crystal & symmetry & theory & result \\
\hline
SmOI & P4/nmm, no. 129 & r2SCAN+rVV10 shifted to the HSE06 gap & static refractive index n(0) 2.13; high-frequency dielectric constant 4.54; refractive index at 589 nm 2.19; zero-frequency electronic birefringence Δn(0) 0.112; birefringence at 589 nm 0.125; Abbe value 26 \\
Cs$_3$YPu$_2$Se$_6$ & C2/m, no. 12 & r2SCAN+rVV10 shifted to the HSE06 gap & static refractive index n(0) 2.21; high-frequency dielectric constant 4.86; refractive index at 589 nm 2.33; zero-frequency electronic birefringence Δn(0) 0.133; birefringence at 589 nm 0.201; direct optical absorption onset E$_{onset}$ at 1 μm⁻¹ 2.57 eV \\
LiMn(SO$_4$)F & P-1, no. 2 & r2SCAN+U shifted to the HSE06 gap & static refractive index n(0) 1.58; high-frequency dielectric constant 2.50; refractive index at 589 nm 1.59; zero-frequency electronic birefringence Δn(0) 0.018; birefringence at 589 nm 0.018; Abbe value 73 \\
Sr$_5$Ru$_2$N$_7$ & P-1, no. 2 & r2SCAN shifted to the HSE06 gap & static refractive index n(0) 2.91; high-frequency dielectric constant 8.46; refractive index at 589 nm 2.74; zero-frequency electronic birefringence Δn(0) 0.435; birefringence at 589 nm 0.805; direct optical absorption onset E$_{onset}$ at 1 μm⁻¹ 1.44 eV \\
LaAgF$_4$ & P4/mmm, no. 123 & r2SCAN shifted to the HSE06 gap & static refractive index n(0) 1.59; high-frequency dielectric constant 2.53; refractive index at 589 nm 1.60; zero-frequency electronic birefringence Δn(0) 0.009; birefringence at 589 nm 0.010; Abbe value 71 \\
LiGeBr$_3$ & R3c, no. 161 & r2SCAN+rVV10 shifted to the HSE06 gap & static refractive index n(0) 2.10; high-frequency dielectric constant 4.40; refractive index at 589 nm 2.20; zero-frequency electronic birefringence Δn(0) 0.026; birefringence at 589 nm 0.033; Abbe value 15 \\
KDyMo$_2$O$_8$ & Pbcn, no. 60 & r2SCAN shifted to the HSE06 gap & static refractive index n(0) 1.95; high-frequency dielectric constant 3.78; refractive index at 589 nm 1.99; zero-frequency electronic birefringence Δn(0) 0.017; birefringence at 589 nm 0.015; Abbe value 29 \\
SrLaON & Pbcm, no. 57 & r2SCAN shifted to the HSE06 gap & static refractive index n(0) 2.17; high-frequency dielectric constant 4.71; refractive index at 589 nm 2.33; zero-frequency electronic birefringence Δn(0) 0.086; birefringence at 589 nm 0.137; direct optical absorption onset E$_{onset}$ at 1 μm⁻¹ 2.41 eV \\